compound	symmetry	system	method	remark	E_f [eV]
Nb14RuPt	Cmmm	neutral Pt-on-Nb antisite (site 2 of 6), 32-atom cell, from the pure elements	r2SCAN	-	-1.67
Sc2TiPt9	P4/mmm	neutral Sc vacancy, 24-atom cell, from the pure elements	PET-OMat-S (machine-learned potential)	-	4.98
Ga7P6As	R3m, #160	neutral antisite Ga on the P sublattice (site 1 of 6), pure-element reservoirs, 42-atom supercell	LDA	doubtful: it includes the strain energy of another functional's geometry	2.41
Mg3S2Se	Cc, #9	neutral antisite Se on the Mg sublattice (site 1 of 3), pure-element reservoirs, 48-atom supercell	PBEsol	-	4.33
W3CrCN3	P3m1, #156	neutral H in an interstitial position, pure-element reservoirs, 32-atom supercell	vdW-DF-cx	doubtful: it includes the strain energy of another functional's geometry	0.99
Sc3InAl2N6	C2/m	neutral Sc vacancy (site 2 of 2), 36-atom cell, from the pure elements	BEEF-vdW	doubtful: it includes the strain energy of another functional's geometry	8.29
Ti2TaFe	P4/mmm, #123	neutral C in an interstitial position, pure-element reservoirs, 32-atom supercell	r2SCAN	-	-1.83
Si5Ge4Sn	C2, #5	neutral Sn vacancy defect, pure-element reservoirs, 40-atom supercell	PET-OMat-S (machine-learned potential)	-	2.90
BaLaTi2O6	P4/mmm, #123	neutral O vacancy defect (site 2 of 3), pure-element reservoirs, 30-atom supercell	PBEsol	-	5.55
HfRh2Ag	P4/mmm, #123	neutral antisite Hf on the Ag sublattice, pure-element reservoirs, 32-atom supercell	r2SCAN	-	-2.21
niobium oxytribromide	P-42_1m, #113	neutral Nb vacancy defect, pure-element reservoirs, 40-atom supercell	LDA	doubtful: it includes the strain energy of another functional's geometry	8.38
Zr3Ti3Ge2P	P-62m, #189	neutral Ti vacancy defect, pure-element reservoirs, 27-atom supercell	SOGGA11	doubtful: it includes the strain energy of another functional's geometry	2.39
BaSrMg2Si2	P4mm, #99	neutral antisite Mg on the Ba sublattice, pure-element reservoirs, 24-atom supercell	LDA	doubtful: it includes the strain energy of another functional's geometry	2.04
NbNiCuAl	F-43m, #216	neutral Nb vacancy defect, pure-element reservoirs, 32-atom supercell	r2SCAN	-	-0.99
CeZnPO	R-3m, #166	neutral O vacancy defect, pure-element reservoirs, 32-atom supercell	MACE-MPA-0 (machine-learned potential)	-	6.12
Ca3La3Pd4	C2, #5	neutral antisite La on the Pd sublattice (site 3 of 3), pure-element reservoirs, 30-atom supercell	PBEsol	-	2.78
ZrZn3	Pm-3m, #221	neutral Zn vacancy defect, in the zirconium-rich limit, using a cell of 32 atoms	PBEsol	-	1.40
Ti9In3O2	P-3m1, #164	neutral antisite In on the Ti sublattice (13-fold site), pure-element reservoirs, 28-atom supercell	HSE06	doubtful: it includes the strain energy of another functional's geometry	1.09
Hf4ZrC5	I4/mmm	neutral H interstitial, 50-atom cell, from the pure elements	r2SCAN	-	0.77
Y3Ir2In4	P-6, #174	neutral Y vacancy defect, pure-element reservoirs, 27-atom supercell	PBEsol	-	3.59
MgCd6Se3Te4	R3m, #160	neutral Te vacancy defect (site 3 of 4), pure-element reservoirs, 42-atom supercell	BEEF-vdW	doubtful: it includes the strain energy of another functional's geometry	1.89
Ba3Sc2BiO9	P-3m1	neutral Ba vacancy (site 2 of 2), 30-atom cell, from the pure elements	PBEsol	-	9.52
MoPt2	Cmcm	neutral Pt vacancy, 36-atom cell, Pt-rich	r2SCAN+rVV10	-	2.40
Cs2CaCd2S4	C2/m	neutral Cu interstitial, 36-atom cell, from the pure elements	HSE06	doubtful: it includes the strain energy of another functional's geometry	2.21